Computed values

Within HISS, a rhodium atom occupying a tin lattice site in rutile tin(IV) oxide (spin magnetic moments of 2 and 1 μB in charge states +1 and 0, respectively) is found to have a mass-weighted displacement ΔQ between the charge states (+1/0) of 1.20 amu^½ Å and a largest displacement of an atom between the charge states (+1/0) of 0.05 Å.
A lithium interstitial next to a zirconium atom occupying a silicon lattice site in α-quartz silicon(IV) oxide in No. 154 (spin magnetic moments of 1 and 0 μB in charge states 0 and -1, respectively) was studied in DD-r²SCAN, where its mass-weighted displacement ΔQ between the charge states (0/-1) equals 10.92 amu^½ Å and its largest displacement of an atom between the charge states (0/-1) equals 1.63 Å.
Within HISS, an oxygen self-interstitial in polar orthorhombic hafnium(IV) oxide in No. 29 (total magnetic moment 0 μB for q = +2 and 1 μB for q = +1, metastable configuration at q = +2) (remark: one charge is never the lowest (negative U)) is found to have a mass-weighted displacement ΔQ between the charge states (+2/+1) of 6.19 amu^½ Å and a largest displacement of an atom between the charge states (+2/+1) of 0.68 Å.
Ge on Si's site next to interstitial C in diamond cubic Si in Fd-3m (net spin 1 μB at charge +1 and 0 μB at charge 0) was studied in HSE06, where its mass-weighted displacement ΔQ between the charge states (+1/0) equals 0.91 amu^½ Å and its largest displacement of an atom between the charge states (+1/0) equals 0.08 Å.